{"compound": "bixbyite In₂O₃", "space_group": "Ia3̄, no. 206", "system": "Re substitutional on In, on the In site with 6 O neighbours at a mean 2.19 Å, net spin 0 μB at charge +4 and 1 μB at charge +3", "method": "DD-r²SCAN", "remark": "such values missed their lab check", "relaxation energy (charge +4, from the geometry of charge +3) [eV]": 0.83, "Huang Rhys factor (charge +4, from the geometry of charge +3)": 18, "effective phonon energy (charge +4, along the +4/+3 configuration coordinate) [meV]": 42, "relaxation energy (charge +3, from the geometry of charge +4) [eV]": 0.85, "Huang Rhys factor (charge +3, from the geometry of charge +4)": 18, "effective phonon energy (charge +3, along the +4/+3 configuration coordinate) [meV]": 41}
{"compound": "wurtzite ZnO", "space_group": "P63mc", "system": "Ga on Zn's site next to a vacancy of O, net spin 1 μB at charge +2 and 0 μB at charge +1", "method": "r2SCAN", "remark": "one charge is never the lowest (negative U); the pair isn't bound at some charges; one charge would lose its carrier to a band; from an extrapolated curve; such values missed their lab check", "relaxation energy (charge +2, from the geometry of charge +1) [eV]": 0.83, "Huang Rhys factor (charge +2, from the geometry of charge +1)": 54}
{"compound": "alpha-Al₂O₃", "space_group": "R3̄c, no. 167", "system": "C substitutional on O, net spin 0 μB at charge +6 and 1 μB at charge +5, in a metastable form at charge +6", "method": "HISS", "remark": "it has rearranged away from the named sites; one charge is never the lowest (negative U); the same atoms are lower as another defect; an unsure charge correction; such values missed their lab check", "relaxation energy (charge +6, from the geometry of charge +5) [eV]": 2.61, "Huang Rhys factor (charge +6, from the geometry of charge +5)": 35, "effective phonon energy (charge +6, along the +6/+5 configuration coordinate) [meV]": 70, "relaxation energy (charge +5, from the geometry of charge +6) [eV]": 2.64, "Huang Rhys factor (charge +5, from the geometry of charge +6)": 32, "effective phonon energy (charge +5, along the +6/+5 configuration coordinate) [meV]": 78}
{"compound": "zircon-type ZrSiO₄", "system": "F substitutional on O, net spin 0 μB at charge +1 and 1 μB at charge 0", "method": "r2SCAN", "remark": "one charge is never the lowest (negative U); such values missed their lab check", "relaxation energy (charge +1, from the geometry of charge 0) [eV]": 0.72, "Huang Rhys factor (charge +1, from the geometry of charge 0)": 13, "effective phonon energy (charge +1, along the +1/0 configuration coordinate) [meV]": 45, "effective phonon energy (charge 0, along the +1/0 configuration coordinate) [meV]": 31, "emission width at 0 K (hole capture at charge 0) [eV]": 0.54}
{"compound": "h-BN", "space_group": "P6₃/mmc, no. 194", "system": "vacancy on the B sublattice, net spin 1 μB at charge -2 and 0 μB at charge -3, in a metastable form at charge -3", "method": "HSE06", "remark": "an unsure charge correction; such values missed their lab check", "relaxation energy (charge -2, from the geometry of charge -3) [eV]": 0.65, "Huang Rhys factor (charge -2, from the geometry of charge -3)": 17, "effective phonon energy (charge -2, along the -2/-3 configuration coordinate) [meV]": 32, "relaxation energy (charge -3, from the geometry of charge -2) [eV]": 0.54, "Huang Rhys factor (charge -3, from the geometry of charge -2)": 15, "effective phonon energy (charge -3, along the -2/-3 configuration coordinate) [meV]": 29}
{"compound": "diamond cubic Si", "space_group": "Fd-3m", "system": "N on Si's site next to Pt on Si's site, net spin 0 μB at charge +1 and 1 μB at charge 0", "method": "HISS", "remark": "one charge is never the lowest (negative U); such values missed their lab check", "relaxation energy (charge +1, from the geometry of charge 0) [eV]": 0.15, "Huang Rhys factor (charge +1, from the geometry of charge 0)": 7.2, "effective phonon energy (charge +1, along the +1/0 configuration coordinate) [meV]": 21, "relaxation energy (charge 0, from the geometry of charge +1) [eV]": 0.14, "Huang Rhys factor (charge 0, from the geometry of charge +1)": 7.1, "effective phonon energy (charge 0, along the +1/0 configuration coordinate) [meV]": 20}
{"compound": "β-Si₃N₄", "system": "complex formed by an Al substitutional on Si and a vacancy on the N sublattice, on the N site with 3 Si neighbours at a mean 1.73 Å, net spin 0 μB at charge 0 and 1 μB at charge -1", "method": "HSE06", "remark": "such values missed their lab check", "relaxation energy (charge 0, from the geometry of charge -1) [eV]": 1.05, "Huang Rhys factor (charge 0, from the geometry of charge -1)": 29, "effective phonon energy (charge 0, along the 0/-1 configuration coordinate) [meV]": 30, "relaxation energy (charge -1, from the geometry of charge 0) [eV]": 1.15, "Huang Rhys factor (charge -1, from the geometry of charge 0)": 27, "effective phonon energy (charge -1, along the 0/-1 configuration coordinate) [meV]": 37}
{"compound": "HfZrO4", "space_group": "Pc", "system": "vacancy of O next to interstitial H, on the O site with 2 Hf + 2 Zr neighbours at a mean 2.19 Å, net spin 0 μB at charge -1 and 1 μB at charge -2, in a metastable form at charge -2", "method": "HSE06", "remark": "from an extrapolated curve; such values missed their lab check", "relaxation energy (charge -2, from the geometry of charge -1) [eV]": 0.67, "Huang Rhys factor (charge -2, from the geometry of charge -1)": 19}
{"compound": "MgO", "space_group": "Fm-3m", "system": "Co on Mg's site, net spin 3 μB at charge 0 and 2 μB at charge -1", "method": "HSE06", "remark": "such values missed their lab check", "relaxation energy (charge 0, from the geometry of charge -1) [eV]": 1.22, "Huang Rhys factor (charge 0, from the geometry of charge -1)": 16, "effective phonon energy (charge 0, along the 0/-1 configuration coordinate) [meV]": 72, "relaxation energy (charge -1, from the geometry of charge 0) [eV]": 1.21, "Huang Rhys factor (charge -1, from the geometry of charge 0)": 16, "effective phonon energy (charge -1, along the 0/-1 configuration coordinate) [meV]": 72}
{"compound": "tetragonal GeO₂", "system": "Zn substitutional on Ge, net spin 1 μB at charge -1 and 0 μB at charge -2", "method": "r2SCAN", "remark": "such values missed their lab check", "relaxation energy (charge -1, from the geometry of charge -2) [eV]": 0.53, "Huang Rhys factor (charge -1, from the geometry of charge -2)": 7.3, "effective phonon energy (charge -1, along the -1/-2 configuration coordinate) [meV]": 57, "relaxation energy (charge -2, from the geometry of charge -1) [eV]": 0.65, "Huang Rhys factor (charge -2, from the geometry of charge -1)": 8.9, "effective phonon energy (charge -2, along the -1/-2 configuration coordinate) [meV]": 62}
{"compound": "cubic ZnS", "system": "Ti substitutional on Zn, net spin 0 μB at charge +2 and 1 μB at charge +1", "method": "HSE06", "remark": "such values missed their lab check", "relaxation energy (charge +2, from the geometry of charge +1) [eV]": 0.48, "Huang Rhys factor (charge +2, from the geometry of charge +1)": 15, "effective phonon energy (charge +2, along the +2/+1 configuration coordinate) [meV]": 30, "relaxation energy (charge +1, from the geometry of charge +2) [eV]": 0.50, "Huang Rhys factor (charge +1, from the geometry of charge +2)": 16, "effective phonon energy (charge +1, along the +2/+1 configuration coordinate) [meV]": 30}
{"compound": "4H-SiC", "space_group": "P6₃mc, no. 186", "system": "complex formed by a Si-on-C antisite defect and H at an interstitial site, on the quasi-cubic site of C, net spin 1 μB at charge 0 and 0 μB at charge -1, in a metastable form at charge 0", "method": "r2SCAN", "remark": "one charge is never the lowest (negative U); such values missed their lab check", "relaxation energy (charge 0, from the geometry of charge -1) [eV]": 0.28, "Huang Rhys factor (charge 0, from the geometry of charge -1)": 4.3, "effective phonon energy (charge 0, along the 0/-1 configuration coordinate) [meV]": 54, "relaxation energy (charge -1, from the geometry of charge 0) [eV]": 0.31, "Huang Rhys factor (charge -1, from the geometry of charge 0)": 4.5, "effective phonon energy (charge -1, along the 0/-1 configuration coordinate) [meV]": 57}